[RPBE ΔSCF on r2SCAN+rVV10 geometries] bare Mo(110), C atom (bonded to 3 H and Al, and to Mo of the surface) of intact adsorbed AlMe2(OiPr), coverage 0.89 per nm² (remark: not checked against measurements; at best metastable, as a reacted form is lower): core-level C 1s binding-energy shift (relative to C bonded to 3 H and Al in gaseous AlMe2(OiPr), after adding the adsorbate-free surface's work function) = -1.60 eV
[LDA on r2SCAN+rVV10 geometries] freestanding anatase-phase (I41/amd) TiO2 nanosheet with (101) faces and 3 cation layers, clean surface (remark: not checked against measurements; these methods wrongly put other TiO2 phases below rutile): energy relative to the bulk rutile (P42/mnm) phase = 270.5 meV per cation, energy of the crystal that it was cut from relative to the bulk rutile (P42/mnm) phase = -35.8 meV per cation
[DFT (r2SCAN)] GaN (P63mc) with Ge on 2.08% of the N sites (9.2×10²⁰ cm⁻³), periodic array of neutral dopants, at the undoped r2SCAN lattice (remark: not checked against measurements): mean linear lattice strain if the cell were freed = 0.543 %, lattice strain along c if the cell were freed = 0.718 %, lattice strain perpendicular to c if the cell were freed = 0.456 %, linear lattice strain per dopant density = 5.94 Å³, calculated change in the band gap from the dopants' lattice strain alone = -0.118 eV
[hybrid DFT (HSE06)] spinel CuCo2S4, structure optimized with r2SCAN: product ρλ of resistivity and mean free path (constant mean free path) = 20.6 ×10⁻¹⁶ Ω m²